Within r2SCAN, from the Fermi surface, Nb₂TiInO₆ (P6₃/mcm) is found to have a mean plasma frequency of 2.28 eV. BiLiSe₂ (I4₁/amd) was studied in r2SCAN+rVV10, where its ΔHf equals -0.80 eV atom⁻¹. Within r2SCAN, Pb2YRuO6 (C2/m) is found to have an atomic volume of 13.9 Å³/atom. Within HSE06, Ru₄Zr₂ScEr (P4/mmm) (remark: 4f levels left out) is found to have a calculated band gap of 0.00 eV. Within r2SCAN, Ta₂Sc₂C₃N (I4/mmm) is found to have a mean interband contribution to Im ε between 800 and 2500 nm of 6.9, a volume-normalized absorption cross-section of a small spherical particle in water, averaged over λ = 700–1350 nm of 11.5 μm² per μm³ and a volume-normalized absorption cross-section of a small spherical particle in water, averaged over λ = 400–700 nm of 11.2 μm² per μm³. MgAg₂GeTe₄ (I4̄) (temperature: 300) was studied in r2SCAN+rVV10, where its maximum directional lattice thermal conductivity at 300 K from the Boltzmann transport equation with r2SCAN equals 0.89 W/(m·K), its r2SCAN-BTE orientationally averaged lattice thermal conductivity at 300 K in the isotopically pure limit equals 0.88 W/(m·K), its relative weight of four-phonon processes in the scattering of heat-conducting phonons at 300 K (r2SCAN Boltzmann transport) equals 28.4 %, its phonon mean free path at 50% cumulative lattice thermal conductivity at 300 K (BTE, r2SCAN) equals 35.4 nm, its lattice thermal conductivity along the a axis at 300 K from the Boltzmann transport equation with r2SCAN equals 0.89 W/(m·K) and its lattice thermal cond. κ_latt ∥ b (T = 300 K, r2SCAN, Boltzmann eq.) equals 0.89 W/(m·K). W₂Si₃O₁₂(110) (Cccm) was studied in PBEsol, where its specific surface energy equals 0.85 J m⁻². Co₉Fe₃Si₄ (I4/mmm) was studied in r2SCAN, where its bulk modulus K equals 238 GPa. Mg₃BaGeN₄ (Cm) was studied in r2SCAN, where its density equals 4.58 g/cm3, its energy relative to the most stable decomposition products equals 17 meV atom⁻¹ and its cohesive energy equals 4.16 eV atom⁻¹. HgSrNaKSbAs (Pmc2₁) was studied in r2SCAN, where its ΔHf equals -0.77 eV atom⁻¹. Cd₃Sb₂O₈ (I4₁/a) was studied in HSE06, where its calculated band gap equals 2.26 eV. Within r2SCAN+U, WCu₄O₅ (I4̄) (temperature: 300) is found to have a largest principal value of the r2SCAN+U BTE lattice thermal conductivity tensor at 300 K of 1.78 W/(m·K), an average κL at 300 K without isotope scattering (r2SCAN+U, phonon BTE) of 1.32 W/(m·K), a four-phonon contribution to the total scattering rate of heat-carrying phonons at 300 K (BTE, r2SCAN+U) of 30.6 %, a Λ50 (r2SCAN+U phonon BTE, 300 K) of 9.5 nm, an a-axis lattice thermal conductivity κ_lat at 300 K (r2SCAN+U, phonon BTE) of 1.09 W/(m·K) and a r2SCAN+U phonon thermal conductivity in the b direction at 300 K from the Boltzmann transport equation of 1.09 W/(m·K).